DFT results

Q: What does r²SCAN give for a Ga atom (with a share of the trapped electrons; neighbours O at 1.94, 1.97 and 1.98 Å; nearest metal Zn at 2.55 Å; 1.5 Å from the defect) at an O vacancy (charge 0; the missing O was bonded to 1 Ga and 2 Zn; nearest metals Ga at 1.5 Å, Zn at 1.7 Å, Zn at 2.8 Å, In at 3.1 Å and Ga at 3.6 Å) in underdense amorphous InGaZnO$_{4}$ of density 4.75 g/cm³ (remark: such values missed their lab check; a learned potential made the glass)?
A: The quadrupole coupling C_Q of ⁷¹Ga is -25.5 MHz and the field-gradient asymmetry η is 0.60.